| Crystal | System | Functional | Remark | Result |
|---|---|---|---|---|
| α-cristobalite SiO2(101) with 4.9 single silanols per nm² | band of the La-O stretch of O bonded to Hf and La (mixed with the skeletal bend at Hf bonded to three N and O; 2 modes per cell) at the reacting site after the step La-O-H* + Hf(NMe2)4 → La-O-Hf(NMe2)3* + HNMe2 (earlier: LaCp3 binds at O-H and loses Cp as CpH, then H2O replaces the grafted group's Cp with OH, releasing CpH (twice)), 1.6 nm² cell | rev-vdW-DF2 | not checked against measurements; other bonds also changed, which the equation doesn't show; the product may have lower forms; less sure, as it couples to atoms that were held | infrared intensity (per cell, field normal to the surface) 8.2 km/mol |
| amorphous HfO2 with 6.7 OH per nm² | band of the Hf-O stretch of OH bonded to two Hf (one mode per cell) at the reacting site after the step O-H* + MoO2Cl2 → O-MoO2Cl* + HCl, 1.2 nm² cell | GGA-PBEsol | not checked against measurements; one small patch, and a learned potential made the glass; the product may have lower forms; less sure, as it couples to atoms that were held; rough, from few k-points | infrared intensity (per cell, summed over both in-plane directions) 17 km/mol |